Calculations on tungsten carbide in #187 (WC-type structure, under a constant hydrostatic tension of 2 GPa, in tension along [0001], other stresses relaxed, stress and strain counted from the hydrostatic state) with r²SCAN yield a lateral strain normal to both the tensile axis and [21̄1̄0] at 1% elongation of -0.2 %, a lateral strain normal to both the tensile axis and [21̄1̄0] at 2.5% elongation of -0.4 %, a lateral strain normal to both the tensile axis and [21̄1̄0] at 5% elongation of -0.8 %, a lateral strain normal to both the tensile axis and [21̄1̄0] at 7.5% elongation of -1.1 % and a lateral strain normal to both the tensile axis and [21̄1̄0] at 10% elongation of -1.5 %.